[RPBE + a Boltzmann size-effect model] B2 PdAl (space group Pm-3m), averaged over orientations, single crystal with fully diffuse surfaces (remark: not checked against measurements; its bulk resistivity comes from a calculation that missed its lab check): ρ(295 K) of a square wire, w = h = 5 nm = 25.6 μΩ·cm, ρ(295 K) of a square wire, w = h = 10 nm = 17.1 μΩ·cm, ρ(295 K) of a square wire, w = h = 20 nm = 12.7 μΩ·cm, ρ(295 K) of a square wire, w = h = 50 nm = 10.1 μΩ·cm
[RPBE//rev-vdW-DF2] loss of one Cl atom from adsorbed SiClN(CH3)2 to the surface, forming SiN(CH3)2* and Cl*, on Si-terminated MoSi2(112) in the tetragonal phase: intrinsic activation energy of the surface step, from the adsorbed reactant = 0.42 eV
[r2SCAN] amorphous InGaZnO4 of low density (5.53 g/cm³), O atom (bonded to 2 Ga and 2 Zn at 1.88 to 2.26 Å), defect-free, quenched sample 8 (remark: such values missed their lab check; a learned potential made the glass; the sign means little, as η is near 1): ¹⁷O QCC (C_Q) = -2.62 MHz, η (EFG) = 0.91
[r²SCAN+SOC + Boltzmann transport with a constant mean free path] Rh2Ga9 (space group Pc), r2SCAN structure, axes b < a < c (remark: not checked against measurements): transverse orbital magnetoresistance ratio averaged over three axes for field times mean free path of 100 T nm = 3.2 %, transverse orbital magnetoresistance ratio averaged over three axes for field times mean free path of 1000 T nm = 67 %, longitudinal orbital magnetoresistance Δρ/ρ at Bℓ = 100 T nm, averaged over three axes = 1.4 %, longitudinal orbital magnetoresistance Δρ/ρ at Bℓ = 1000 T nm, averaged over three axes = 25 %
[LAK on r²SCAN geometries] amorphous In-Ga-Zn-O (In:Ga:Zn = 1:3:2), Ga atom (neighbours O at 1.81, 1.83, 1.87 and 1.90 Å; nearest metal Zn at 3.04 Å; 4.14 Å from the defect) at an O vacancy (charge +1; the missing O was bonded to 1 In, 1 Ga and 1 Zn; nearest metals Ga at 1.7 Å, Zn at 2.0 Å, In at 2.5 Å, Ga at 3.1 Å and In at 3.4 Å) (remark: not checked against measurements; a learned potential made the glass; the isotropic part lacks core polarization; this form is never the stable one in HSE06): isotropic hyperfine parameter for ⁶⁹Ga = 52.1 MHz, principal ⁶⁹Ga hyperfine coupling constant of smallest magnitude = 47.7 MHz, intermediate-magnitude principal value of the ⁶⁹Ga hyperfine tensor = 47.9 MHz, gallium-69 principal hyperfine parameter A of largest magnitude = 60.7 MHz
[RPBE//rev-vdW-DF2] adsorbed MoOCl4 on Mo(110) with preadsorbed Cl at 5.3 atoms/nm², 1.12 nm² cell (remark: the same calculation in rev-vdW-DF2 missed its lab check on clean surfaces; the layer rearranges into a higher form than its reference, and a lower one may exist; it may split as it lands; an adsorbed state may be short-lived): ΔΔE_ads vs. clean surface (positive = weaker binding) = 1.97 eV
[rev-vdW-DF2] Al(N(CH3)2)F* → Al(N(CH3)2)* + F* on the Al/Ir-terminated IrAl(110) surface (remark: this method missed its lab check): intrinsic activation energy of the surface step, from the adsorbed reactant = 1.29 eV
[r²SCAN+rVV10] bare (0001) face of ruthenium, reaction [C6H13S]* + Ru(tmm)(CO)3 → [C6H13S]Ru(tmm)(CO)2* + CO (Ru(tmm)(CO)3 = tricarbonyl(trimethylenemethane)ruthenium) at a full inhibitor layer of hexanethiol (bound by HexSH → C6H13S* + ½ H2; 5.7 per nm²), less one molecule per cell,, 1.57 nm² cell (remark: not checked against measurements; from a constrained structure, not a true saddle): ΔE‡ relative to the separated reactants = 1.88 eV, barrier height measured from the adsorbed state = 2.46 eV
[DD-PBE0 on r²SCAN+rVV10 geometries] perovskite SrTiO3 with 1 La for Sr and 1 Al for Ti in 4 formula units, lowest arrangement found, (001) film at 0% biaxial strain, space group P1 (remark: not checked against measurements; for one orientation of the dopants): theoretical E_gap = 3.56 eV
[RPBE//r²SCAN+rVV10] otherwise H-covered Ge(001) with a (2×1) reconstruction, reaction Br* + H* → HBr(g) (recombinative desorption) at the two atoms of one dimer (Ge-Br and Ge-H), 2.56 nm² cell (remark: r2SCAN+rVV10 missed its lab check on barriers; the saddle may be that of another motion): activation barrier = 1.59 eV, reverse activation energy from the adsorbed products = -0.01 eV, overall activation energy, largest rise from any state to a later one, with desorption included = 1.61 eV
[ωB97M(2)//PBE0-D3(BJ)] gas-phase reaction Hf(NMe2)3(OEt) → HfH(NMe2)3 + MeCHO (remark: not checked against measurements; the saddle lies below the separated products; a lower saddle may have been missed): enthalpy of activation, ΔH‡, at T = 298 K for one step = 205.1 kJ mol⁻¹
[r2SCAN] baddeleyite-type HfO2, C–Ta defect pair (C_O–Ta_Hf), charge -1, at a 4-fold site of O, C1 symmetry, local vibrational mode: the only one, mainly a stretch of Ta-C: mode kinetic energy fraction on the defect C = 0.84